Simulation summary

| Compound | System | Method | Remark | Minimum O–La bond length [Å] | Length of the longest oxygen–lanthanum bond [Å] |
|---|---|---|---|---|---|
| (0001)-oriented hexagonal La2O3 with a hydroxylated surface carrying 10.0 OH sites per nm² | surface O atom (bonded to 5 La; 3.3 Å below the adsorbate-free surface's top heavy atom; one of 2 alike) beside reacted H2S (split into SH (on La) and H (on O)), coverage 0.83 per nm² | r2SCAN+rVV10 | one of several forms of this termination; the surface is metastable, as it has a lower form; other products may be lower | 2.38 | 3.04 |